Simulation summary

LiAlMo4O8 [#216] by HSE => calculated energy gap 2.47 eV
NaSiB3 [#166] by r²SCAN => calculated energy gap 2.84 eV
Na3BO3 [#176] by HSE => calculated energy gap 4.45 eV
Zn5CN2 [#143] by r2SCAN+rVV10 => calculated energy gap 0.00 eV
Si9CO20 [#82] by PBE0 => calculated energy gap 8.53 eV
Be7O4N2 [#194] by HSE => calculated energy gap 6.06 eV
MgNb2V2O8 [P21212] by r2SCAN+U => calculated energy gap 0.34 eV
Ca2GaSnN3 [#11] by r²SCAN => calculated energy gap 1.74 eV
Co3MnSe4 [P4/nmm] by r2SCAN+rVV10 => calculated energy gap 0.00 eV
ScSn2SbS6 [#1] by rev-vdW-DF2 => calculated energy gap 0.77 eV
Cu2MgO4 [Fd-3m] by r2SCAN+U => calculated energy gap 0.84 eV
LiNbCrB6 [P63/mmc] by HSE => calculated energy gap 0.00 eV
BeSiO3 [#12] by HSE => calculated energy gap 7.75 eV
SrFe2O5 [#65] by r2SCAN+U => calculated energy gap 0.00 eV
Sr3Sc2O6 [#167] by HSE => calculated energy gap 5.21 eV
NiO [#194] by HSE => calculated energy gap 4.37 eV [expt.: NiO (Fm-3m): band gap = 4.2 eV (probably optical gap)]